* RbKAsOF5 (space group #44): r²SCAN enthalpy of formation -2.55 eV per atom